We ran r²SCAN on an O atom (bonded to 3 In and 1 Zn; 3.17 Å from the defect) at an O vacancy (charge 0; the missing O was bonded to 1 In, 1 Ga and 1 Zn; nearest metals In at 1.6 Å, Ga at 1.7 Å, Zn at 2.2 Å, Zn at 3.0 Å and Ga at 3.6 Å) in non-crystalline InGaZnO4 (remark: not checked against measurements; a learned potential made the glass; with the core hole its sign may differ) and found that its O 1s binding energy shift in the initial-state approximation, relative to the O mean in the pristine film is 0.35 eV and its defect-induced initial-state shift in the O 1s binding energy of the same atom is 0.08 eV.